{"formula": "TeSe2", "sg": "C2, #5", "case": "gap: HSE06, wavelength: 589, thickness: 500", "xc": "r²SCAN with spin-orbit coupling, by independent particles and with the shift to HSE06's gap", "spread of the onset of absorption between polarisations with spin-orbit coupling [eV]": 0.30, "absorption coefficient at 589 nm with spin-orbit coupling [per μm]": 79.79, "limiting solar efficiency of a film 500 nm thick with spin-orbit coupling [%]": 21.0, "electronic permittivity by independent particles with spin-orbit coupling": 24.93}
{"formula": "orthorhombic CrVO4", "xc": "r²SCAN+U", "shear modulus [GPa]": 63, "Young's modulus [GPa]": 159}
{"formula": "Ti3AlC", "sg": "P4/mbm, #127", "xc": "DFT (r2SCAN)", "net magnetic moment [μB per atom]": 0.00}
{"formula": "Sr(OH)Cl", "sg": "P6_3mc, #186", "xc": "HSE06+D3", "calculated least direct gap [eV]": 6.73, "density [g/cm³]": 3.24, "energy above competing phases [meV/atom]": -46}
{"formula": "Tl6Te3S", "sg": "C2/m", "case": "(11-1) surface", "xc": "r²SCAN+rVV10", "surface energy [J/m²]": 0.29}
{"formula": "BaMnTeO6", "sg": "P312, #149", "xc": "DFT (r2SCAN)", "volume [Å³ per atom]": 14.6}
{"formula": "SrZnSe2", "sg": "Pmn2_1, #31", "xc": "r²SCAN+rVV10", "density [g/cm³]": 4.88, "energy above competing phases [meV/atom]": 135, "cohesive energy [eV/atom]": 3.73}
{"formula": "Sc6WO12", "sg": "R-3, #148", "xc": "hybrid DFT (HSE06)", "calculated least direct gap [eV]": 4.83, "calculated band gap with spin-orbit coupling [eV]": 4.62}
{"formula": "InAsSe", "sg": "Pnma, #62", "case": "temperature: 300", "xc": "r²SCAN+rVV10", "lattice thermal conductivity in its best direction at 300 K by the Boltzmann equation in r2SCAN [W/(m K)]": 9.69, "mean lattice thermal conductivity with one isotope of each element at 300 K by the Boltzmann equation in r2SCAN [W/(m K)]": 4.62, "share of the heat-carrying phonons' scattering that is by four-phonon collisions at 300 K by the Boltzmann equation in r2SCAN [%]": 12.2, "free path beyond which half of the heat is carried at 300 K by the Boltzmann equation in r2SCAN [nm]": 34.6, "lattice thermal conductivity along a at 300 K by the Boltzmann equation in r2SCAN [W/(m K)]": 2.29, "lattice thermal conductivity along b at 300 K by the Boltzmann equation in r2SCAN [W/(m K)]": 9.69}
{"formula": "Cu2CdGeTeS3", "sg": "Cm", "xc": "Boltzmann equation in r²SCAN", "share of the lattice thermal conductivity that is tunnelling between modes at 300 K by the Boltzmann equation in r2SCAN [%]": 2.66, "ratio of the best direction's lattice thermal conductivity to the worst's at 300 K by the Boltzmann equation in r2SCAN": 1.17, "lattice thermal conductivity in its worst direction at 300 K by the Boltzmann equation in r2SCAN [W/(m K)]": 3.19, "mean width of the phonons, as a share of their frequency, in r2SCAN at 300 K [%]": 2.8, "mean lattice thermal conductivity at 300 K by the Boltzmann equation in r2SCAN [W/(m K)]": 3.52}
{"formula": "MgGa2SnN4", "sg": "I-42m", "xc": "evGW0", "calculated band gap [eV]": 2.75}
{"formula": "Y4PtAl3", "sg": "Pmm2", "xc": "DFT (r2SCAN)", "remark": "the magnetic order is undecided", "net magnetic moment [μB per atom]": 0.05}
{"formula": "La3YO6", "sg": "R-3, #148", "case": "(12-32) facet", "xc": "DFT (r2SCAN)", "surface energy [J/m²]": 1.08}
{"formula": "Ba2N", "sg": "R-3m, #166", "case": "(0001) facet", "xc": "r²SCAN+rVV10", "surface energy [J/m²]": 0.38}
{"formula": "ZnAlON", "sg": "Pmc21", "xc": "hybrid DFT (HSE06)", "calculated band gap [eV]": 3.44}
{"formula": "FeCoSi2", "sg": "P2_1, #4", "xc": "r²SCAN, at 300 K with vibrations", "volume at 300 K with vibrations by r2SCAN [Å³ per atom]": 10.81}